Calculated properties

bare (211) face of W, recoil ejection of W from the surface, 0.98 nm² cell at 0 K, one run after an energy transfer of 10.59 eV knocks the outermost W outward along the normal, initially 8 W–W bonds to the surface by r²SCAN molecular dynamics → kinetic energy of the W along the normal (at 195.63 fs) 0.85 eV, kinetic energy of the W along the normal (at 249.63 fs) 0.63 eV